crystal; system; theory; remark; C_Q(¹⁷O) [MHz]
reduced-density amorphous InGaZnO4 (ρ = 4.75 g cm⁻³); "O atom (bonded to 2 In and 1 Ga; 3.34 Å from the defect) at interstitial H (charge +1; as a hydroxyl; nearest metals Ga at 2.4 Å, In at 2.6 Å, Zn at 2.8 Å, Ga at 3.2 Å and Zn at 3.3 Å)"; HSE06 on r²SCAN geometries; "such values missed their lab check; a learned potential made the glass"; 6.15